Simulation summary

Within r2SCAN+rVV10, a neutral Sc atom on Al's site in adsorbate-free AlN(10-10) (1.23 nm² slab cell) is found to have a Bader charge of the Sc atom (in the top atomic layer) of 1.87 e, a Bader charge of the Sc atom (in the second atomic layer) of 1.88 e, a Bader charge of the Sc atom (in the third atomic layer) of 1.88 e, a Bader charge of the Sc atom (in the fourth atomic layer) of 1.88 e and a Bader charge of the Sc atom (in the sixth atomic layer) of 1.88 e.

Within DFT-r2SCAN, a Sc_Ga center in zinc-blende GaAs (space group F-43m) is found to have a Bader charge of the Sc atom in charge state 0 of 1.67 e.

Within r2SCAN+rVV10, a top Sc atom (originally bonded to 5 O) carrying 3 acac (the surface has 3 H on its O atoms) on bare bixbyite Sc2O3(111) surface (lateral cell area of 1.67 nm²) (remark: a state may be metastable) is found to have a Bader atomic charge of Sc of 2.13 e, a total Bader charge of the ligands of -2.42 e, a Sc atom outward displacement of 1.44 Å, a shortest scandium–surface bond length of 2.01 Å and a number of surface atoms still bonded to the Sc atom of 2.

Within r2SCAN+rVV10, Sc on W's site in 2H-WSe2 (space group P63/mmc) (remark: this charge state isn't settled) is found to have a Bader charge of the Sc atom in charge state 0 of 1.62 e and a Bader charge of the Sc atom in charge state -1 of 1.60 e.